DFT results

Compound; Symmetry; System; Functional; Remark; Result
NbSe2; R-3m, #166; ultrathin sheet, 1 layer; PBE+D3(BJ); -; energy of cleavage 0.6 J/m²
Zn2SeTe; P3m1, #156; -; GGA-PBE; -; elastic Debye temperature θD 234.7 K
(11-20) InAl2N2As surface; P3m1, #156; 3.5 Å film; r²SCAN+D3(BJ); -; IP 5.7 eV
TiZr2SiO8; C2/m, #12; -; optB88-vdW; -; formation energy -3.3 eV/atom
(010) CuInSeS surface; Cc, #9; 11.9 Å film; r2SCAN meta-GGA; -; electron affinity 4.4 eV
β-SnF2; -; -; HSEsol; -; calculated minimum direct energy gap 4.817 eV
Hf3ZrSi4S4; I4mm, #107; -; r2SCAN meta-GGA; doubtful: it includes the strain energy of another functional's geometry; formation energy -1.3 eV/atom
TaSi3C2Ge2; P3m1; -; GGA-PBEsol; -; formation energy 0.3 eV/atom